[HSE06 on r2SCAN geometries] non-crystalline InGaZnO4, O atom (bonded to 1 In, 1 Ga and 1 Zn at 1.82 to 2.05 Å), quenched sample no. 5, free of defects (remark: such values missed their lab check; a learned potential made the glass): quadrupole coupling C_Q of ¹⁷O = 4.85 MHz